MgGa2GeN4 (I-4) by GGA-PBEsol => static k value 10